Simulation summary

* Si dangling bond (backed by three C) with N in place of the Si near the interface of SiO2 on the polar faces of 4H-SiC (model 3), 0.7 Å inside 4H-SiC from interface 1, SiO2/4H-SiC on the (0001) Si face: TASK (remark: one site in one model; one charge is only metastable; the defect moves or rebonds away from this site; the same calculation in HSE06 missed its lab check) ε(+2/+1) − E_VBM, 4H-SiC -0.57 eV